{"formula": "amorphous SiO₂ with 4.1 OH/nm²", "case": "reaction O-H* + Ru(EtCp)2 → O-Ru(EtCp)* + EtCpH (Ru(EtCp)2 = bis(ethylcyclopentadienyl)ruthenium) at a full inhibitor layer of (tert-butyl)(dimethylamino)dimethylsilane (bound by SiMe2(tBu)(NMe2) + H* → SiC6H15* + C2H7N; 2.1 per nm²), less one molecule per cell,, cell footprint 1.45 nm², gas pressure set to 10 Pa", "xc": "transition-state theory on optB88-vdW//r2SCAN+rVV10", "remark": "not checked against measurements; one patch of a glass that a learned potential made; the slab has a lower form; with estimated vibrations", "Arrhenius activation energy of desorption of the gaseous product (250 °C) [eV]": 1.06, "log10 of the rate constant of desorption of the gaseous product in s⁻¹ (250 °C)": 10.3}
{"formula": "amorphous HfO₂ with 6.7 OH/nm²", "case": "reaction O-H* + MoO2Cl2 → O-MoO2Cl* + HCl at a full inhibitor layer of 3-hexyne (bound by hexyne + H* → C6H11*; 2.5 per nm²), less one molecule per cell,, cell footprint 1.19 nm², gas pressure set to 10 Pa", "xc": "transition-state theory on optB88-vdW//r2SCAN+rVV10", "remark": "not checked against measurements; one patch of a glass that a learned potential made; with estimated vibrations", "Arrhenius activation energy of desorption of the gaseous product (400 °C) [eV]": 0.52, "log10 of the rate constant of desorption of the gaseous product in s⁻¹ (400 °C)": 11.8}
{"formula": "non-crystalline Si₃N₄ with 4.3 surface NH₂ and 4.3 surface NH per square nanometer", "case": "reaction [C2H5S2]* + Ru(tmm)(CO)3 → [C2H5S2]Ru(tmm)(CO)2* + CO (Ru(tmm)(CO)3 = tricarbonyl(trimethylenemethane)ruthenium) at a full inhibitor layer of 1,2-ethanedithiol (bound by ethanedithiol + NH2* → C2H5S2* + NH3; 3.4 per nm²), cell footprint 1.16 nm², gas pressure set to 10 Pa", "xc": "transition-state theory on optB88-vdW//r2SCAN+rVV10", "remark": "not checked against measurements; its edge-sharing tetrahedra may be unusually reactive; one patch of a glass that a learned potential made; the reference layer relaxed to a lower form; the slab has a lower form; with estimated vibrations", "Arrhenius activation energy of desorption of the gaseous product (250 °C) [eV]": 0.19, "log10 of the rate constant of desorption of the gaseous product in s⁻¹ (250 °C)": 12.4}